Calculated properties

We ran transition-state theory on optB88-vdW//r2SCAN+rVV10 (no better than guessing on published processes) on the initial uptake of bis(cyclopentadienyl)cobalt after the inhibitor aniline (100 Pa; a full layer wherever it stays) on clean Cu(111) vs. SiOCH modelled as methylated a-SiO2 with 2.8 Si-CH3/nm² and 1.4 OH/nm² (P_prec = 10 Pa) (remark: r2SCAN+rVV10 missed its lab check on sticking probabilities; first steps on ideal surfaces, not a film's selectivity; one patch of a glass that a learned potential made; the slab may have a lower form; this approach missed its lab check on selectivity; uptake on Cu(111) is rough; uptake on SiOCH is rough) and found that its log10 of the uptake rate on Cu(111) over that on SiOCH (150 °C) is 6.9, its log10 of the uptake rate on Cu(111) over that on SiOCH (250 °C) is 4.5 and its log10 of the uptake rate on Cu(111) over that on SiOCH (350 °C) is 3.0.